DFT results

* MgLaLuO4 (I4mm): PBE calculated VBM–CBM gap 2.93 eV
* Sc3B5As8 (Pm): LDA density of electronic states g(E) within roughly 0.4 eV on either side of the Fermi level 0.275 states/eV per atom
* LiBiO2 (#99): vdW-DF2 (remark: without LO-TO splitting) top zone-centre optical mode 414 cm^-1
* TiNb3O8 (#71): r2SCAN cell length a 5.940 Å, b 6.728 Å, c lattice constant 6.877 Å, density 5.493 g/cc, mean nearest-neighbour (NN) spacing 1.978 Å, minimum first-shell distance around Nb 1.995 Å